compound & space group & theory & hyperbolic bandwidth [eV] & absorptive part ε_2 of the interband dielectric function averaged from 800 to 2500 nm \\
\hline
Ta3Mo & P21/m, No. 11 & DFT (r2SCAN) & 0.00 & 44 \\
LaRhHg & Cmcm, No. 63 & DFT (r2SCAN) & 0.00 & 40 \\